Computed values

Calculations on L10 PtCd with PBEsol with the coupling to phonons yield a Sommerfeld coefficient γ of 1.49 mJ/(mol K²). Calculations on Rh2ZnB2 (I4/mmm) with PBEsol with the coupling to phonons yield a Sommerfeld coefficient γ of 3.34 mJ/(mol K²).